First-principles data

[DFT-LDA] hcp Sn (P63/mmc) (remark: doubtful: it includes the strain energy of another functional's geometry): energy relative to the diamond structure = 15.88 meV/atom
[LAK] orthorhombic germanium (Ge) (Cmcm) (remark: doubtful: it includes the strain energy of another functional's geometry): energy relative to the diamond structure = 116.2 meV/atom
[rSCAN] silicon-XII (remark: doubtful: it includes the strain energy of another functional's geometry): energy relative to the diamond structure = 194.9 meV/atom
[DFT-LDA] 3R graphite (carbon), initial structure: R-3m, variant 1 (remark: doubtful: it includes the strain energy of another functional's geometry): energy relative to the diamond structure = 8.27 meV/atom